{"formula": "glassy Ga2O3", "case": "Ga atom (bonded to 4 O at 1.83 to 1.88 Å), quenched structure 8, no defects", "xc": "r2SCAN with semicore states", "remark": "such values missed their lab check; a learned potential made the glass", "nuclear quadrupole coupling constant C_Q of ⁷¹Ga [MHz]": -14.0}